Formula	Symmetry	System	Method	Remark	Result
Si0.5Ge0.5(100)-2×1 with 1 ML of Cl (one on every dimer atom)	-	surface Si atom (bonded to Cl and 2 Ge, and to O of the adsorbate; 1.7 Å below the adsorbate-free surface's top heavy atom) beside adsorbed atomic O, coverage 0.82 per nm²	r²SCAN+rVV10	one random arrangement of the alloy; a bond of the surface opens	bonded Si–Cl distance 2.03 Å; shortest Si-Ge bond distance 2.38 Å; maximum bond distance r_max(Si–Ge) 2.46 Å; distance from surface Si to the bonded O atom of the adsorbate 1.63 Å
amorphous CaMgSi2O6	-	reaction Si-O + NH3 → Si-NH2 + H-O of one molecule with one Si-O bond, at one 1.68 Å bond picked as typical, with the attacked Si bonded to 4 O, and the leaving O to 2 Si and 1 Ca at angles of 89° and 124° to the bond	r²SCAN+rVV10	a learned potential made the glass; other bonds change too; the highest of 2 saddles; rough, as the saddle's unstable mode wasn't resolved; includes a lasting rearrangement of the glass	zero-point correction to ETS, with the free gas and the empty glass as reference 0.14 eV
Al2O3 on GaN(0001)	-	Ga atom (bonded to 4 N at 1.91 to 2.05 Å; 3.2 Å from the defect's centre; 4.3 Å into the GaN from the interface at the N face (000-1) of GaN) at a Ga vacancy (charge +3; 4.2 Å into the GaN from the interface at the N face (000-1) of GaN) in a stack	r²SCAN ΔSCF on HSE06 geometries	atoms' shifts narrowly missed their lab check; one small model of the interface; the glass has partly ordered; atoms move off their sites; not converged with the cell's size	Ga 2p XPS chemical shift relative to the average binding energy inside defect-free GaN 0.83 eV
diffusion of the pair of substitutional Cl and a vacancy on Al sites along the Σ5 (210)[001] symmetric tilt grain boundary in L12 Al3Sc	-	-	PBEsol	not checked against measurements	ΔEm ([001]) 1.58 eV; ΔEm ([1-20]) 1.73 eV; minimum migration barrier over directions, relative to the bulk value 0.07 eV; migration barrier in the easiest direction minus the bulk's, plus the segregation energy -2.23 eV
the reactant complex of the gas-phase protolysis ScCl2F + HF → ScClF2 + HCl	-	singlet	PBE0-D3(BJ)//ωB97X-D3(BJ)	not checked against measurements	298 K enthalpy referenced to the isolated reactants -75.7 kJ/mol
Ca-substituted InP (F-43m, 3.12% Ca occupancy on the In site, 6.1×10²⁰ cm⁻³)	-	periodic array of neutral dopants, at the undoped r2SCAN+rVV10 lattice, no spin-orbit coupling	HSE06 on r²SCAN geometries	this method missed its lab check	Burstein–Moss shift of the undoped host at the same hole concentration in the rigid-band approximation 0.337 eV; optical effective mass of the undoped host at the same hole concentration in the rigid-band approximation 0.496 m_e; unscreened free-carrier plasma energy from rigid emptying of the undoped host's valence bands to the same hole concentration 1.31 eV
SiH4 adsorbed on Si-terminated NiSi2(111) precovered with 7.8 Cl per nm²	-	1.15 nm² cell	rev-vdW-DF2	this method missed its lab check on clean surfaces	chemisorption or physisorption energy (negative if bound) -0.14 eV; weakening of adsorption relative to the clean surface (positive if weaker) 0.06 eV
bixbyite In2O3	Ia-3	C on O's site, net spin 0 μB at charge +6 and 1 μB at charge +5	HSE06	it has rearranged away from the named sites; one charge is never the lowest (negative U); an unsure charge correction; the host also self-traps holes; from an extrapolated curve; such barriers missed their lab check, and real ones can be far lower	hole capture barrier from Marcus theory (initial charge state +5) 0.40 eV
amorphous multicomponent oxide with In, Ga and Zn cations in a mole ratio of 2:1:1	-	Ga atom (bonded to 5 O; 2.67 Å from the defect) at interstitial H (charge -1; as a hydroxyl; nearest metals Zn at 2.6 Å, Ga at 2.7 Å, In at 2.7 Å, In at 2.7 Å and Zn at 3.1 Å)	HSE06 on r²SCAN geometries	such values missed their lab check; a learned potential made the glass; it may ionize in a larger cell; metals trap two of the electrons, and in HSE06 such forms are almost never as stable as charge +1	C_Q(⁷¹Ga) 15.0 MHz
Au	Fm-3m	vacancy-assisted cobalt migration, on Au's site, paired with a vacancy of Au	RPBE on r²SCAN geometries	the same calculation in r2SCAN missed its lab check on differences between solutes	diffusion activation energy at the equilibrium vacancy concentration 0.92 eV; activation energy for diffusion with a frozen-in vacancy concentration 0.63 eV
amorphous In-Ga-Zn oxide (In:Ga:Zn = 3:1:2)	-	In atom (bonded to 4 O and 1 H; to 5 O without the defect; 1.75 Å from the defect) at interstitial H (charge -1; as H on metal; nearest metals Zn at 1.7 Å, In at 1.8 Å, In at 2.8 Å, In at 2.8 Å and Ga at 3.4 Å)	r²SCAN	not checked against measurements; a learned potential made the glass; usually not the lowest form at this charge; without the cell's charged background, about 0.2 eV higher per unit of positive charge; with the core hole its sign may differ	In 1s XPS binding energy shift (initial-state approximation) referenced to the mean of all In sites in the defect-free film -0.18 eV; initial-state In 1s core-level binding energy shift relative to the same atom in the defect-free structure -0.16 eV
Nb substituting for one Si atom at a depth of 0.4 Å in Si-terminated TaSi2(10-12)	-	-	rev-vdW-DF2	this method missed its lab check on pure metals	Nb_Si defect formation energy with chemical potentials from solid Nb and solid Si 1.65 eV; segregation energy relative to the equivalent site 4.2 Å below the surface (negative if this site is favored) -0.20 eV
NiAl	Pm-3m	in shear on (110) along [1-10], other stresses relaxed	r²SCAN	past the first instability in r2SCAN	minimum eigenvalue of the acoustic tensor at 49% shear strain -13.5 GPa; minimum eigenvalue of the acoustic tensor at 52.5% shear strain -23.0 GPa
formation of [Zr(C3H3O4)(OH)(H2O)4]²⁺ from [Zr(OH)2(H2O)6]²⁺ and C3H4O4 with release of 3 H2O in aqueous solution	-	ligand, in any protonation state: malonate	LC-ωPBE-D3(BJ)/SMD//B3LYP-D4 with no outer waters	not checked against measurements, and ωB97M-V/SMD's mean absolute error on binding constants is 9.3 log units	logarithm of the equilibrium constant (log_10 K) at 25 °C 7.3
the reaction Nb(CH3)3Cl2* → Nb(CH3)2Cl2* + CH3* on Si-terminated NbSi2(10-12) precovered with 9.8 H per nm²	-	1.53 nm² cell	RPBE//rev-vdW-DF2	the layer rearranges into a higher form than its reference, and a lower one may exist; the reactant is unbound in this method, so this means little	forward activation barrier from the adsorbed reactant 0.12 eV
a-InGaO (In:Ga = 1:5)	-	Ga atom (bonded to 4 O; 3.94 Å from the defect) at interstitial H (charge +1; as a hydroxyl; nearest metals Ga at 2.5 Å, Ga at 2.6 Å, In at 2.7 Å, Ga at 3.2 Å and Ga at 3.4 Å)	LAK on r²SCAN geometries	such values missed their lab check; a learned potential made the glass; includes a lasting rearrangement of the glass	C_Q(⁷¹Ga) 25.5 MHz